Formula; Space group; Case; Theory; Remark; Result
orthorhombic ordered Zr0.4Ti0.6C(001) slab; Immm, No. 71; 7.9 Å film; PBEsol; -; work function 3.4 eV
tetragonal NiAg8; I4/mmm, No. 139; neutral H in an interstitial position, 27-atom cell; LDA; -; density of states within about 0.4 eV of the Fermi energy 0.353 states/eV per atom
tetragonal ordered Mg0.5Zn0.5La(110) slab; P4/mmm, No. 123; 5.3 Å film; HSE06; -; work function 2.9 eV
hexagonal TiMoAlC; P63mc, No. 186; neutral missing Mo atom, 32-atom cell; PBEsol; -; density of states within about 0.4 eV of the Fermi energy 0.446 states/eV per atom
cubic LiScAuAl(110) slab; F-43m, No. 216; 6.8 Å film; N12-SX; -; work function 3.1 eV
monoclinic Mg2Pt3Pd2; C2/m, No. 12; Fe substitutional on Pt (next to 3 Mg, 5 Pd and 4 Pt), 1 in 12; HSE06; -; "density of states within about 0.4 eV of the Fermi energy 0.351 states/eV per atom; spin polarisation in the vicinity of the Fermi level -5.88 %; total spin magnetic moment of the cell 4.037 μ_B; largest local spin magnetic moment μ_spin 3.590 μ_B"
trigonal Ga2Al6N7P; P3m1, No. 156; Pb substitutional on Al (site 6 of 6), 1 in 18; r2SCAN; -; ΔE_sub 5.2 eV
SrPdTe; P-6m2; (11-20) surface, 4.6 Å film; r2SCAN; -; VBM depth below vacuum 4.0 eV
rhombohedral InAl3PAs3(11-20) slab; R3m, No. 160; 4.1 Å film; LDA; -; VBM depth below vacuum 5.7 eV
triclinic Hf3Nb4C2N5; P1, No. 1; -; HSE06; -; density of states within about 0.4 eV of the Fermi energy 0.272 states/eV per atom
Mn2Fe2Co; I4/mmm; neutral Co-on-Fe antisite, 25-atom cell, from the pure elements; SevenNet-l3i5 (machine-learned potential); doubtful: it relaxed to a cell whose proportions differ from the given one's by over 8%; formation enthalpy 0.3 eV
Pt3CuAl8; C2/m; Au substituting for Pt (site 2 of 2), 1 in 9; vdW-DF; -; density of states within about 0.4 eV of the Fermi energy 0.362 states/eV per atom
tetragonal Hf4InSn(101) slab; P4/mcc, No. 124; 6.5 Å film; r2SCAN; -; "average nearest-neighbour interatomic distance 2.912 Å; geometric slab thickness excluding atomic radii 5.131 Å; closest atom–atom distance 2.863 Å"
GaAl3AsPSb2; Cm; -; PBEsol; -; atomic volume 25 Å³ per atom
β-K2SO4-type Ba2SiO4; -; Bi substitutional on Si, 1 in 4; vdW-DF-cx; -; "calculated maximum gap around the Fermi energy 2.276 eV; calculated E_gap (HOMO-LUMO) 0.392 eV"
Y3Rh2In; P4/mmm; (110) surface, 4.8 Å film; vdW-DF2; -; work function 3.6 eV